With DFT (r2SCAN), we obtain for Zr2BiSb (space group R3m) a V/N of 25.8 A^3/atom.